DFT results

Formula & Method & Remark & Result \\
\hline
Ni₃Se₂ (101̄1) contact on hexagonal CdS (101̄0) & r2SCAN+rVV10 with HSE06 band edges & this method failed a lab check: a barrier's change between two metals on one substrate & φ_Bn 0.61 eV; φ_Bp 1.58 eV \\
P4/mmm MnAl(201) on Pm-3m CsPbF3(110) & r2SCAN+rVV10 & - & minimum distance across the interface d_min 1.77 Å; interface dipole barrier 0.11 eV \\